Calculated properties

| Crystal | Symmetry | Theory | Remark | Result |
|---|---|---|---|---|
| cubic FeRh₂Cu | Fm3̄m | r2SCAN | - | largest atomic moment 3.36 μB; magnetisation 0.00 T; size of the spin polarisation at Fermi level 0.00 %; lead of parallel spins over the best other order -6 meV per magnetic atom |
| hexagonal Sr₂La₃Ge₃ | P6₃/mcm | r2SCAN | - | largest atomic moment 0.07 μB; magnetisation 0.00 T; size of the spin polarisation at Fermi level 0.00 % |
| tetragonal Mn₃Ni₁₂Au | P4/mmm | r2SCAN | - | largest atomic moment 3.57 μB; magnetisation 1.20 T; size of the spin polarisation at Fermi level 58 %; lead of parallel spins over the best other order 26 meV per magnetic atom |
| GdGa18B5N24 | P1 | r2SCAN | the magnetic order is undecided | largest atomic moment 6.82 μB; magnetisation 0.16 T; lead of parallel spins over the best other order 0.0 meV per magnetic atom |
| TlV3O6 | P21/m | r2SCAN | the magnetic order is undecided | largest atomic moment 1.04 μB; magnetisation 0.31 T; lead of parallel spins over the best other order 0.0 meV per magnetic atom |
| tetragonal ScNbF₇ | P4₂nm | BEEF-vdW | the magnetic order is undecided | largest atomic moment 0.49 μB; magnetisation 0.00 T; lead of parallel spins over the best other order 0.0 meV per magnetic atom |
| hexagonal Ba₂Pt₃Ge₃ | P6₃/mcm | r2SCAN+rVV10 | - | largest atomic moment 0.16 μB; magnetisation 0.00 T; lead of parallel spins over the best other order -21 meV per magnetic atom |
| rhombohedral Gd₃YO₆ | R3̄ | r2SCAN | - | largest atomic moment 6.84 μB; magnetisation 0.00 T; lead of parallel spins over the best other order -4 meV per magnetic atom |
| Ca12TcIr11 | P-31m | r2SCAN | the magnetic order is undecided | largest atomic moment 0.83 μB; magnetisation 0.00 T; size of the spin polarisation at Fermi level 0.00 %; lead of parallel spins over the best other order 0.0 meV per magnetic atom |
| hexagonal ZrMnGe | P6₃mc | r2SCAN | - | largest atomic moment 3.49 μB; magnetisation 0.76 T; size of the spin polarisation at Fermi level 22 %; lead of parallel spins over the best other order 27 meV per magnetic atom |
| Sr9Fe5WO21 | C2/m | r2SCAN+U | the magnetic order is undecided | largest atomic moment 3.84 μB; magnetisation 0.30 T; size of the spin polarisation at Fermi level 100 %; lead of parallel spins over the best other order -42 meV per magnetic atom |
| Pb26CrSe27 | I4/mmm | r2SCAN | the magnetic order is undecided | largest atomic moment 3.65 μB; magnetisation 0.03 T; lead of parallel spins over the best other order 0.0 meV per magnetic atom |
| hexagonal KFe₆Co₆Ge₆ | P6̄ | r2SCAN | - | largest atomic moment 2.84 μB; magnetisation 1.07 T; size of the spin polarisation at Fermi level 18 %; lead of parallel spins over the best other order 32.7 meV per magnetic atom |
| orthorhombic Mn₅Co₆Si | Immm | r2SCAN | - | largest atomic moment 3.08 μB; magnetisation 1.81 T; size of the spin polarisation at Fermi level 100 %; lead of parallel spins over the best other order 60 meV per magnetic atom |
| tetragonal VPt | P4/mmm | r2SCAN | - | largest atomic moment 1.10 μB; magnetisation 0.00 T; size of the spin polarisation at Fermi level 0.00 %; lead of parallel spins over the best other order -43 meV per magnetic atom |
| trigonal V₃Te₃I | P3m1 | r2SCAN+D4 | the magnetic order is undecided | largest atomic moment 2.55 μB; magnetisation 0.00 T |
| triclinic Zn₂FeRu(P₂O₇)₂ | P1̄ | r2SCAN+D4 | - | largest atomic moment 3.33 μB; magnetisation 0.00 T; lead of parallel spins over the best other order -1 meV per magnetic atom |
| RbSr3Cu11CoO16 | C2/m | HSE06 | - | largest atomic moment 1.77 μB; magnetisation 0.18 T |
| ScMnP | Cmcm | r2SCAN | - | largest atomic moment 3.24 μB; magnetisation 0.00 T; size of the spin polarisation at Fermi level 0.00 % |
| Co15Ni2Sn | Cmcm | r2SCAN | the magnetic order is undecided | largest atomic moment 2.02 μB; magnetisation 1.57 T; size of the spin polarisation at Fermi level 57 %; lead of parallel spins over the best other order 0.0 meV per magnetic atom |
| rhombohedral Na₂NiAl₁₀O₁₇ | R3m | r2SCAN | - | largest atomic moment 1.60 μB; magnetisation 0.00 T |
| hexagonal RbCrO₂ | P6₃/mmc | r2SCAN | - | largest atomic moment 2.49 μB; magnetisation 0.00 T; lead of parallel spins over the best other order -0.7 meV per magnetic atom |
| orthorhombic NaCo₃O₆ | Cmcm | r2SCAN | the magnetic order is undecided | largest atomic moment 0.90 μB; magnetisation 0.00 T; size of the spin polarisation at Fermi level 0.00 %; lead of parallel spins over the best other order -15 meV per magnetic atom |
| tetragonal Ba₂FeTaO₆ | P4/mmm | r2SCAN+U | - | largest atomic moment 3.93 μB; magnetisation 0.00 T; lead of parallel spins over the best other order -197 meV per magnetic atom |